DFT results

crystal, symmetry, theory, remark, ħω_p of the lowest plasmon (most conductive polarisation or polarisation average) [eV]
γ-titanium monoaluminide, "P4/mmm, #123", "r2SCAN, for the best-conducting or the mean polarisation", above a zero of ε1 at 1.44 eV that is too damped to count, 16.93
Ti2FeSi2, "C2/m, #12", "r2SCAN+rVV10, for the best-conducting or the mean polarisation", above a zero of ε1 at 0.33 eV that is too damped to count, 19.36
CaZnBi2, "P4/nmm, #129", "r2SCAN, for the best-conducting or the mean polarisation", above a zero of ε1 at 1.60 eV that is too damped to count, 12.68
La2YIr, "Pnma, #62", "r2SCAN, for the best-conducting or the mean polarisation", -, 10.99
RuCu2Zn5, I4/mmm, "r2SCAN, for the best-conducting or the mean polarisation", above a zero of ε1 at 2.07 eV that is too damped to count, 14.86
Zr3Rh5, "Cmcm, #63", "r2SCAN, for the best-conducting or the mean polarisation", above a zero of ε1 at 0.37 eV that is too damped to count, 10.88
Ti2V3C4, "C2/m, #12", "r2SCAN, for the best-conducting or the mean polarisation", above a zero of ε1 at 0.84 eV that is too damped to count, 12.23
Fe2CoAl, F-43m, "r2SCAN, for the best-conducting or the mean polarisation", above a zero of ε1 at 1.24 eV that is too damped to count, 17.04
Rh3Te2, "Cmcm, #63", "r2SCAN, for the best-conducting or the mean polarisation", above a zero of ε1 at 4.60 eV that is too damped to count, 21.67
Y3Ge3Si2, Fdd2, "r2SCAN, for the best-conducting or the mean polarisation", above a zero of ε1 at 0.93 eV that is too damped to count, 15.89
Ti5CoSb2, "I4/mcm, #140", "r2SCAN, for the best-conducting or the mean polarisation", above a zero of ε1 at 1.26 eV that is too damped to count, 17.56
In2Ta3S6, "P-62m, #189", "r2SCAN, for the best-conducting or the mean polarisation", above a zero of ε1 at 0.65 eV that is too damped to count, 19.87